LDA gives CaTl2Bi2 (Cmcm) (remark: doubtful) a density of states within about 0.2 eV of the Fermi level of 0.436 states/eV per atom.
MS-PBEl predicts that Nb2Ni5Pd5 (Pmmm) (remark: doubtful: it includes the strain energy of another functional's geometry) has a formation energy of -0.23 eV/atom.
WC predicts that Ba2HfFeO6 (Fm-3m) has a density of states within about 0.2 eV of the Fermi level of 0.401 states/eV per atom, a spin polarisation near the Fermi level of -99.98 % and a largest spin moment on one atom of 1.642 μB.
MACE-MPA-0 (machine-learned potential) predicts that KBa2O6Br (R-3) (remark: doubtful) has a lowest optical phonon at the zone centre (negative if imaginary) of 29.01 cm⁻¹.